- TaAl4 [R-3m]: MACE-MPA-0 (machine-learned potential) ΔH$_{f}$ -0.06 eV atom⁻¹
- O2 Si1 [Pnma]: PBEsol ΔH$_{f}$ -2.72 eV atom⁻¹ [experiment: O2 Si1 (alpha quartz, P3121): formation enthalpy -910.94 kJ/mol]
- Al1 Mg1 Zn1 [Imma]: PET-OMAD-S (machine-learned potential) ΔH$_{f}$ -0.06 eV atom⁻¹
- BaCaB2O5 [C2]: PBEsol ΔH$_{f}$ -2.81 eV atom⁻¹